formula  symmetry  system  observed  theory  remark  formation energy per atom [eV per atom]
NiAl2O4  Fd-3m  -  formation enthalpy -1920.5 kJ/mol, or -2.8435 eV/atom (cubic, 298 K)  DFT (PBEsol)  -  -2.38
GeAs₂CTe₅  P3m1, #156  -  -  rev-vdW-DF2  -  0.44
MoNiP2  P-3m1  -  -  PET-OMat-S (machine-learned potential)  -  -0.53
CuInSSe  Pmm2, #25  -  -  DFT (PBEsol)  -  -0.46
LiCu₂P₂  I4/mmm, #139  -  -  PBE+D3(BJ)  -  -0.34
Ca₆VCo₃O₁₂  C2, #5  -  -  PBE+U  -  -2.61
Ta₃Al₂C₃Si₂  R3m, #160  -  -  DFT (PBE)  doubtful: it includes the strain energy of another functional's geometry  -0.32
SrEuCuO4  I4mm  -  -  MACE-MPA-0 (machine-learned potential)  -  -2.11
AlIn3O6  R32  R3 order with 38% unlike pairs  -  DFT (LDA)  -  -2.28
Nb4Sb2O  P-6m2  -  -  DFT (PBEsol)  -  -0.45
GdCoAgB₂  I-4m2, #119  -  -  DFT (r2SCAN)  doubtful: it includes the strain energy of another functional's geometry  0.02
ordered InAs₀.₆Sb₀.₄  Imm2, #44  -  -  DFT (PBEsol)  doubtful: it includes the strain energy of another functional's geometry  -0.13
NbMoB₄  Pmmm, #47  -  -  DFT (PBEsol)  -  -0.58
ScTaIn2As2  F222  -  -  DFT (r2SCAN)  doubtful: it includes the strain energy of another functional's geometry  -0.22
GaTe  -  ultrathin sheet  -  PET-OMAD-S (machine-learned potential)  -  -0.30
NaAlH₄  P4₂/nmc, #137  -  NaAlH4 (I41/a): formation enthalpy -27 kcal/mol (298 K)  DFT (PBEsol)  -  -0.07
KLaSn₂O₆  P4/mmm, #123  -  -  MACE-MPA-0 (machine-learned potential)  -  -2.27
InGa₂SbAs₂  P3m1, #156  -  -  DFT (LDA)  -  -0.20
Ca2SnPbO6  Fm-3m  -  -  r2SCAN+rVV10  doubtful: it includes the strain energy of another functional's geometry  -2.07
ordered Sc₀.₆Al₀.₄N  C2/m, #12  -  -  DFT (PBE)  -  -1.54
Ca₃Ni₂Zn₂Si₄  P-3m1, #164  -  -  DFT (PBE)  -  -0.30
TaWCrP3  P3m1  -  -  DFT (LDA)  -  -0.69
Ti₃V₅C₄  P3m1, #156  -  -  PET-OMat-S (machine-learned potential)  -  -0.44
Ti₂NbVSi₄  Pmm2, #25  -  -  TPSS  doubtful: it includes the strain energy of another functional's geometry  -0.46